First-principles data

According to PBEsol, the (100) surface of CsCdInP2 (C2/m) (20.5 Å film) has a surface energy of 0.28 J m-2.
According to r²SCAN, LuNiIn2 (#63) has an electronic DOS in a window of about ±0.4 eV centered on the Fermi energy of 0.391 states/eV per atom, a Voigt–Reuss–Hill shear modulus of 46.22 GPa, a VRH-averaged elastic modulus E of 119.2 GPa, a Poisson's ratio (Voigt–Reuss–Hill average) of 0.289, a polycrystalline longitudinal elastic wave velocity vl of 4.010 km s⁻¹ and an aggregate shear-wave velocity VS of 2.184 km s⁻¹.
At the PBEsol level, a (10-11)-cut slab of IrPd2Sn4 (thickness: approx. 11 Å, indexing: ordered cell, substitution: Pb for outermost Sn) shows an E_vac − EF of 3.99 eV.
According to N12-SX, CaY4Rh5 (P4/mmm) has an electronic DOS in a window of about ±0.2 eV centered on the Fermi energy of 0.228 states/eV per atom.
At the PBEsol level, substitutional manganese on the silver site in Ag2TiF6 (silver hexafluorotitanate) (#162) (1 in every 6 substituted) (remark: doubtful: the moment doesn't fit the electron count, so bands are partly filled on this k-mesh) shows a net magnetic moment of the simulation cell (spin only) of 4.519 Bohr magnetons and a maximum site-projected spin moment of 4.184 Bohr magnetons.
According to r²SCAN, La2Rh4NiAs3 (#21) has a lattice parameter a of 5.992 Å, a cell length b of 5.996 Å and a c-axis lattice parameter of 10.07 Å.
According to r2SCAN+SOC, the (0001) surface of TaIr3 (R-3m) (17.8 Å film) has a calculated band gap Eg of 0.00 eV.
At the PBEsol level, Mn3Co (P63/mmc) shows an electronic DOS in a window of about ±0.2 eV centered on the Fermi energy of 1.124 states/eV per atom.
According to PBEsol, the (100) surface of BaCoO3 (Cmcm) (8.5 Å film) has a surface energy of 0.59 J m-2.
According to r²SCAN, a neutral silicon monovacancy (6-fold site) in Hf2Ni2Si3 (#11) (vs. pure elements, 28 atoms/cell) has an E_f of 3.30 eV.
At the LDA level, a (10-10) film of ScZr2N3 (about 11 Å thick ({211} on the underlying cubic axes), with P for the outermost N) shows an electronic DOS in a window of about ±0.2 eV centered on the Fermi energy of 0.423 states/eV per atom.
At the optPBE-vdW level, a (101)-cut slab of NiCuIn4 (thickness ≈ 7 Å, indexed as {111} in the underlying cubic cell, Sn substituted for the outermost In) shows an electronic DOS in a window of about ±0.2 eV centered on the Fermi energy of 0.496 states/eV per atom.